DFT results

Formula, Space group, Case, Method, Remark, Result
tetragonal Cu2GaBTe4, I-4, -, PBEsol, doubtful, mean electron mass 0.38 electron masses
tetragonal Rh5Ni, P4/mmm, uniaxial [001] strain of +2%, MACE-MPA-0 (machine-learned potential), -, volume 13.8 Å³ per atom
hexagonal NbNi6Al, P-6m2, -, PBEsol, -, elastic constant C33 406.9 GPa; elastic constant C44 67.80 GPa; Poisson's ratio (Hill average) 0.318; longitudinal speed of sound in a polycrystal 6.306 km/s; transverse speed of sound in a polycrystal 3.261 km/s; elastic Debye temperature 482.8 K
tetragonal Rh4ZnGe2, P4/mmm, -, optB88-vdW, doubtful: it includes the strain energy of another functional's geometry, energy of formation -0.28 eV per atom